Computed values

When vanadium atoms randomly occupying titanium lattice sites in orthorhombic titanium disilicide (TiSi₂) (space group Fddd) (Ti-site fraction 36%, overall site fraction 11.9/100) is calculated with r2SCAN on PBEsol geometries, the approximate relative contribution of titanium to the PDOS at EF is 46 %, the approximate relative contribution of silicon to the PDOS at EF is 14 % and the approximate relative contribution of vanadium to the PDOS at EF is 40 %.